First-principles data

murdochite-type Mg6MnO8 was studied in r²SCAN+U, where its incompressibility equals 152 GPa.